Calculated properties

Y2Ag2Ga (Cmmm), on the lattice of Y2Cu2Ga / GGA-PBEsol / min. optical phonon freq. at Γ (imag. as negative): 57.33 cm⁻¹